Within LAK with a full core hole on r2SCAN geometries, an O atom (neighbours Zn at 1.93 Å (which has 4 O), Zn at 2.01 Å (5 O), Zn at 2.10 Å (4 O), In at 2.14 Å (5 O); 2.03 Å from the defect) at an O vacancy (charge +2; the missing O was bonded to 2 In and 2 Zn; nearest metals In at 2.4 Å, In at 2.4 Å, Zn at 2.5 Å, Zn at 2.5 Å and Zn at 2.8 Å) in amorphous In-Zn-O with In:Zn = 1:2 (1 eV broadening applied, energy calibrant: measured ZnO peak) (remark: not checked against measurements; a learned potential made the glass; includes a lasting rearrangement of the glass) is found to have an O K-edge XANES peak height (absolute cross section, peak 1 of 2) of 1.06 Mb and an O K-edge XAS peak cross-section (peak 2 of 2) of 0.95 Mb. Os_{Hf} in monoclinic hafnium oxide (charge +3, spin 1/2, about C1 symmetry, nucleus: O with 1 Os at 2.16 Å, 3 Hf at 2.19 to 2.29 Å and 1 O at 2.47 Å, 2.16 Å from the atom with the most spin) was studied in r2SCAN on HSE06 geometries (remark: in a test radical the isotropic part was over 25% off the all-electron value), where its isotropic ¹⁷O HFCC equals -4.13 MHz and its ¹⁷O dipolar hyperfine coupling T (A∥ = a_iso + 2T) equals -3.75 MHz. Within r2SCAN+rVV10, the reaction O-H* + O-Al(acac)2* → (O)2Al(acac)* + Hacac (later ligand exchange; following O-H* + Al(acac)3 → O-Al(acac)2* + Hacac; the grafted Al is bonded to one O and two OH of the surface) on (0001) surface of α-Al2O3, hydroxylated with 15.3 bridging OH per nm² (slab area 1.37 nm² per cell) (remark: not checked against measurements) is found to have an E(separated products) − E(initial state) of 1.90 eV, a reaction energy to the infinitely separated products, at the most favorable site found of 1.13 eV, a reaction energy with the products still adsorbed of 0.44 eV and an energy change on desorption of the product molecule (adsorbed → gas) of 1.46 eV. An O atom (bonded to 3 In and 1 Ga; 2.76 Å from the defect) at an O vacancy (charge 0; the missing O was bonded to 1 In and 2 Ga; nearest metals Ga at 1.7 Å, Ga at 2.0 Å, In at 2.4 Å, In at 2.9 Å and Ga at 3.7 Å) in amorphous In-Ga-O with In:Ga = 2:1 was studied in r²SCAN (remark: not checked against measurements; a learned potential made the glass; it may ionize in a larger cell; with the core hole its sign may differ), where its O 1s binding energy shift without final-state effects, relative to the O average in the defect-free film equals 0.94 eV and its O 1s binding energy shift without final-state effects, relative to the same atom in the absence of the defect equals 0.36 eV. An O atom (neighbours Ga at 1.91 Å (which has 4 O), In at 2.16 Å (6 O), In at 2.19 Å (6 O), In at 2.30 Å (6 O)) in amorphous 2:1:3 indium-gallium-zinc oxide (defect-free, melt-quenched sample 6, broadened by 1 eV, energy scale aligned to the experimental peak of ZnO) was studied in r2SCAN with half a core hole (remark: such values missed their lab check; a learned potential made the glass), where its rising-edge energy at 0.25 Mb in the O K-edge absorption spectrum equals 531.70 eV, its center of mass of the O K-edge XAS spectrum between 528 and 548 eV equals 538.80 eV, its O K-edge XAS peak position (1st of 2 peaks) equals 533.5 eV and its O K-edge absorption peak energy (2nd of 2 peaks) equals 538.4 eV. A surface O atom (bonded to H and 2 Ta, and to Zr of the adsorbate; donating an H bond to N; 1.7 Å below the adsorbate-free surface's top heavy atom) beside the adsorbed product of the step O-H* + Zr(NMe2)4 → O-Zr(NMe2)3* + HNMe2 on OH-terminated amorphous Ta2O5 (4.7 OH nm⁻²) (at a coverage of 0.79/nm²) was studied in r2SCAN on r2SCAN+rVV10 geometries (remark: one small patch, and a learned potential made the glass; the surface is metastable, as it has a lower form; the product may have lower forms), where its Bader atomic charge q(O) in the electronic ground state equals -1.32 e and its Bader charge on core-ionised O, counting the hole's positive charge equals -1.06 e. Al-doped rutile TiO2 with 2 Al replacing Ti and 1 O vacancy per 8 formula units (lowest-energy configuration found, (101) film coherently strained to IrO2, space group P1) was studied in r2SCAN+rVV10 (remark: not checked against measurements; the film keeps a shear from its dopants' order), where its in-plane strain imposed via the basal lattice parameter (positive = tensile) equals -1.32 % and its in-plane strain imposed via lattice parameter c (positive = tensile) equals 7.01 %. Within DD-PBE0 on HSE06 geometries, a nearest-neighbor Pt_{Si}–Te_{Si} pair in diamond cubic silicon (charge +1, spin 1/2, about Cs symmetry, nucleus: Si with 4 Si at 2.35 to 2.37 Å, 5.97 Å from the atom with the most spin, mean of 2 alike) (remark: the isotropic part lacks core polarization) is found to have a Si-29 contact hyperfine constant of -17.8 MHz and an axial spin-dipolar term b of the ²⁹Si A-tensor (A∥ = a_iso + 2b) of -2.71 MHz. Within transition-state theory on RPBE with r2SCAN+rVV10's prefactor, a single Pd adatom at a B step (with a triangular microfacet) of Au(111) (remark: the same calculation in r2SCAN+rVV10 missed its lab check on barriers; the prefactor is assumed, and may be tenfold off) is found to have a step-down rate per path via exchange with a step-edge atom at 25 °C of 8.6e+07 s⁻¹, a step-down rate per path via exchange with a step-edge atom at 100 °C of 6.6e+08 s⁻¹, a step-down rate per path via exchange with a step-edge atom at 250 °C of 6.9e+09 s⁻¹ and a step-down rate per path via exchange with a step-edge atom at 400 °C of 2.5e+10 s⁻¹. The reaction N2H4(g) → N2H3* + H* (dissociative adsorption; N2H3 goes to the Al atom and H to the N atom) at two bonded surface atoms (bare Al and bare N) on bare AlN (11-20) surface (slab area 1.07 nm² per cell) was studied in transition-state theory on r2SCAN+rVV10 (remark: this method missed its lab check on barriers), where its log10(r/s⁻¹) per free site from the gas at 1 Torr and 1100 °C equals 4.5, its log10(r/s⁻¹) per free site from the gas at 1 Torr and 1350 °C equals 4.1, its log10(r/s⁻¹) per free site from the gas at 1 Torr and 1600 °C equals 3.9, its log10 k for the surface reaction of the adsorbed reactant (k in s⁻¹, 1100 °C) equals 7.8, its log10 k for the surface reaction of the adsorbed reactant (k in s⁻¹, 1350 °C) equals 8.8 and its log10 k for the surface reaction of the adsorbed reactant (k in s⁻¹, 1600 °C) equals 9.5. An O vacancy holding two H (charge +1; as two H on metals; the missing O was bonded to 2 Ga and 1 Zn; nearest metals Ga at 1.8 Å, Ga at 2.2 Å, Zn at 2.3 Å, Ga at 2.9 Å and Ga at 3.2 Å) in amorphous Ga-Zn-O with Ga:Zn = 5:1 was studied in HSE06 on r2SCAN geometries (remark: not checked against measurements; a learned potential made the glass; the structure isn't a minimum in HSE06; this form is never the stable one in HSE06), where its overall ESR hyperfine broadening from In, Ga and H nuclei (standard deviation σ) equals 20.3 mT, its rms width of the whole ESR spectrum from In, Ga and H hyperfine coupling with the dominant nucleus omitted equals 9.6 mT and its spin participation ratio (as a fraction of a cell of about 170 atoms) equals 0.027. Within PBEsol ΔSCF on HSE06 geometries, an O atom (bonded to 4 Ga at 1.90 to 2.19 Å; 4.8 Å from the defect's centre; 3.5 Å into the β-Ga2O3 from the interface) at an O vacancy (charge +2; 3.1 Å into the β-Ga2O3 from the interface) in a stack of Al2O3 (amorphous) on Ga2O3(-201) (β phase) (remark: atoms' shifts narrowly missed their lab check; one small model of the interface; the glass has partly ordered) is found to have a XPS binding-energy shift of O 1s from the same atom's defect-free value of 0.51 eV, an O 1s binding-energy shift excluding final-state screening, vs. the same atom with no defect of 0.73 eV and a final-state contribution to the O 1s core-level shift relative to the same atom without the defect of -0.22 eV. CH3CH2OH on the (111) surface of rhodium precovered with 9.9 fluorine atoms per nm² (cell cross-section 1.01 nm^2) was studied in rev-vdW-DF2 (remark: this method missed its lab check on clean surfaces), where its E_ads (negative if bound) equals -1.68 eV and its adsorption energy relative to that on the clean surface (positive = destabilized) equals -0.92 eV. Within DD-r2SCAN, Cu on Si's site in zinc-blende SiGe (F-43m) (an ordered alloy, net spin 1 μB at charge -2 and 0 μB at charge -3) (remark: such barriers missed their lab check, and real ones can be far lower) is found to have an E_b,n (classical, CC diagram, q = -2 before capture) of 0.00 eV, a Marcus-theory energy barrier to electron capture, initial charge -2 of 0.00 eV and a Marcus hole-capture barrier, q = -3 of 2.07 eV. Within HSE06-D3(BJ)//r2SCAN+rVV10, the reaction Sn* + F* + CF3COOH(g) → Sn(CF3COO)* + HF(g) at a top Sn atom (originally bonded to 5 O and 1 F) on fluorinated rutile SnO2 (110) facet with 9.3 × 10¹⁴ F atoms/cm² (1.29 nm^2 surface supercell) (remark: not checked against measurements; sensitive to the slab's thickness) is found to have a ligand uptake energy (negative = exothermic) of 0.08 eV. Within PBEsol ΔSCF on r2SCAN geometries, a nearest-neighbor Ga_{Zr}–Ta_{Zr} pair in monoclinic zirconia (P21/c, no. 14) (charge 0, atom: O with 1 Ga at 2.02 Å, 1 Ta at 2.05 Å and 1 Zr at 2.13 Å, 2.0 Å from the defect) (remark: such values missed their lab check) is found to have a ΔE_B(O 1s) relative to the same site in the perfect lattice of 0.11 eV and an O 1s BE shift referenced to the mean over O sites in the pristine host of -0.11 eV.